{"formula": "trigonal NiTe3", "sg": "No. 164", "case": "compare: mixture", "xc": "LDA against the same mixture relaxed again", "LDA energy relative to the mixture of competing phases [meV atom⁻¹]": 64}
{"formula": "orthorhombic Sc2HfIr", "sg": "No. 63", "case": "compare: mixture", "xc": "LDA against the same mixture relaxed again", "LDA energy relative to the mixture of competing phases [meV atom⁻¹]": 104}
{"formula": "tetragonal Lu5W2N5", "sg": "No. 139", "case": "compare: mixture", "xc": "LDA against the same mixture relaxed again", "LDA energy relative to the mixture of competing phases [meV atom⁻¹]": 59}
{"formula": "orthorhombic NbPS", "sg": "No. 71", "case": "compare: mixture", "xc": "LDA against the same mixture", "LDA energy relative to the mixture of competing phases [meV atom⁻¹]": 32}
{"formula": "rhombohedral Ta6Au2C3", "sg": "No. 166", "case": "compare: mixture", "xc": "LDA against the same mixture relaxed again", "LDA energy relative to the mixture of competing phases [meV atom⁻¹]": -3}
{"formula": "tetragonal Zr2Ni2Sn", "sg": "No. 127", "case": "compare: mixture", "xc": "LDA against the same mixture", "LDA energy relative to the mixture of competing phases [meV atom⁻¹]": 22}
{"formula": "cubic TaRu3C", "sg": "No. 221", "case": "compare: mixture", "xc": "LDA against the same mixture relaxed again", "LDA energy relative to the mixture of competing phases [meV atom⁻¹]": 193}
{"formula": "tetragonal CaY2Al6", "sg": "No. 141", "case": "compare: mixture", "xc": "LDA against the same mixture relaxed again", "LDA energy relative to the mixture of competing phases [meV atom⁻¹]": 10}
{"formula": "cubic Sn16OTe15", "sg": "No. 229", "case": "compare: mixture", "xc": "LDA against the same mixture relaxed again", "LDA energy relative to the mixture of competing phases [meV atom⁻¹]": 77}
{"formula": "rhombohedral Ca6Zn2As2Se5", "sg": "No. 166", "case": "compare: mixture", "xc": "LDA against the same mixture relaxed again", "LDA energy relative to the mixture of competing phases [meV atom⁻¹]": 0.0}
{"formula": "tetragonal SrCu2O2", "sg": "No. 141", "case": "compare: mixture", "xc": "LDA against the same mixture relaxed again", "LDA energy relative to the mixture of competing phases [meV atom⁻¹]": 29}
{"formula": "rhombohedral Ta20N19", "sg": "No. 166", "case": "compare: mixture", "xc": "LDA against the same mixture relaxed again", "LDA energy relative to the mixture of competing phases [meV atom⁻¹]": 23}
{"formula": "hexagonal Ca6PtGa2", "sg": "No. 189", "case": "compare: mixture", "xc": "LDA against the same mixture relaxed again", "LDA energy relative to the mixture of competing phases [meV atom⁻¹]": 43}
{"formula": "Ca18Mg5PtO24", "sg": "P-1", "case": "compare: mixture", "xc": "LDA against the same mixture relaxed again", "LDA energy relative to the mixture of competing phases [meV atom⁻¹]": 98}
{"formula": "orthorhombic Ba3Nb8HO13", "sg": "No. 65", "case": "compare: mixture", "xc": "LDA against the same mixture relaxed again", "LDA energy relative to the mixture of competing phases [meV atom⁻¹]": 25}
{"formula": "monoclinic CaTi2Nb4N10", "sg": "No. 8", "case": "compare: mixture", "xc": "LDA against the same mixture relaxed again", "LDA energy relative to the mixture of competing phases [meV atom⁻¹]": 81}